Calculated properties

At the r2SCAN+rVV10 shifted to the HSE06 gap level, CsHoBeS3 (space group Cmcm, orthorhombic) (remark: 4f levels left out) shows an onset of direct absorption at 1 per μm of 3.61 eV, a computed onset above band gap of 0.10 eV, an onset of direct absorption at 10 per μm of 4.30 eV, a direct absorption at 589 nm of 0.00 per μm and an efficiency of an ideal solar cell 0.5 μm thick by direct absorption of 0.8 %.
According to r2SCAN+rVV10, K4Pa3USe8 (space group R-3m, rhombohedral) has a mean Bader basin volume (K) of 21.0 Å³, a mean Bader basin volume (Pa) of 22.9 Å³, a mean Bader basin volume (U) of 22.7 Å³ and a mean Bader basin volume (Se) of 36.3 Å³.
At the r²SCAN level, BaIr2GaAs (space group I4mm, tetragonal) shows a unscreened plasma energy of free electrons of 3.01 eV, a least unscreened plasma energy over polarisations of 2.58 eV, a lowest plasmon of 6.98 eV, a sunlight absorbed by an opaque piece of 53 %, a daylight through a 10 nm film of 32 % and a width of hyperbolic range of 0.00 eV.
At the r²SCAN level, SrBiSbO6 (space group P-31c, trigonal) shows a field gradient Vzz (Sr) of -2.64 ×10²¹ V/m², a field gradient's asymmetry (Sr) of 0.00, a quadrupole coupling size (Sr) of 19.5 MHz, a highest NQR line (Sr) of 3.24 MHz, a field gradient Vzz (Bi) of 14.1 ×10²¹ V/m² and a field gradient's asymmetry (Bi) of 0.00.
According to r2SCAN+rVV10, Y3Ag3TiSe8 (space group R-3m, rhombohedral) has an electron mass (in the ab plane) of 1.6 m_e and an electron mass (along c) of 2.9 m_e.
According to r²SCAN, ordered Zr0.75Ti0.25Fe2 (space group R3m, rhombohedral) has a field gradient Vzz (Ti) of -0.09 ×10²¹ V/m², a field gradient's asymmetry (Ti) of 0.00, a quadrupole coupling size (Ti) of 0.521 MHz and a highest NQR line (Ti) of 0.112 MHz.
According to r2SCAN+U, MnFe7(PO4)8 (space group Pm, monoclinic) has a magnetisation of 0.021 T.
According to r2SCAN+rVV10, Ag2SnBi (space group Pbcm, orthorhombic) has a states at Fermi level with spin-orbit coupling of 0.35 per eV per atom.
At the r²SCAN level, Sc2Co2Sn2C (space group C2/m, monoclinic) shows an elastic constant (C44) of 58.1 GPa, an elastic constant (C55) of 40.2 GPa, an elastic constant (C66) of 47.4 GPa, an elastic constant (C15) of 3.2 GPa, an elastic constant (C25) of 12.1 GPa and an elastic constant (C35) of 2.1 GPa.
According to r2SCAN+rVV10 shifted to the HSE06 gap, GaIrCl6 (space group C2, monoclinic) has a refractive index at long wavelengths of 2.03, an electronic permittivity of 4.12, a refractive index at 589 nm of 2.09, a birefringence at long wavelengths of 0.110, a birefringence at 589 nm of 0.131 and a Abbe number of 24.
According to r²SCAN, Pd2Ag5Au2 (space group P-1, triclinic) has an electrons per atom (filled shells, Pd 4d) of 9.5, a band centre from the Fermi level (filled shells, Pd 4d) of -2.14 eV, an electrons per atom (filled shells, Ag 4d) of 9.9, a band centre from the Fermi level (filled shells, Ag 4d) of -4.62 eV, an electrons per atom (filled shells, Au 5d) of 9.8 and a band centre from the Fermi level (filled shells, Au 5d) of -4.23 eV.
According to r²SCAN, ZnGa2O4 (space group Imma, orthorhombic) has an electron density of states mass of 0.26 m_e, an effective density of conduction states at 300 K of 3.2e+18 per cm³, a distance to the next conduction band of 2.76 eV, a hole mass of 2.3 m_e, a hole density of states mass of 7.2 m_e and an effective density of valence states at 300 K of 4.9e+20 per cm³.
At the r²SCAN level, RhCuGa2 (space group Cmme, orthorhombic) shows a formation energy of -0.5 eV/atom.
At the r²SCAN level, Gd3TaO7 (space group Pnma) shows a mean Bader basin volume (Gd) of 14.7 Å³, a mean Bader basin volume (Ta) of 8.9 Å³ and a mean Bader basin volume (O) of 14.0 Å³.
At the r2SCAN+rVV10 level, Sr3AlP3 (space group Cmce, orthorhombic) shows a mean Bader basin volume (Sr) of 20.3 Å³, a mean Bader basin volume (Al) of 6.2 Å³ and a mean Bader basin volume (P) of 39.5 Å³.
According to r²SCAN, BaOs2O6 (space group P-31m, trigonal) has a mean Bader basin volume (Ba) of 25.9 Å³, a mean Bader basin volume (Os) of 11.2 Å³ and a mean Bader basin volume (O) of 14.8 Å³.